Computed values

compound	space group	functional	energy of formation [eV per atom]	experimental value
post-perovskite calcium iridate	-	HSE06+D3	-1.79	-
cubic Laves phase cerium dialuminide	-	BLYP	-0.48	formation enthalpy -175.73 kJ/mol (298 K)
inverse spinel NFO	Imma	PBE	-1.15	NiFe2O4 (Fd-3m): formation enthalpy -1084 kJ/mol, or -1.6057 eV/atom (298 K)
ScCl3	R-3	r²SCAN+D3	-2.50	formation enthalpy -925.1 kJ/mol (298 K)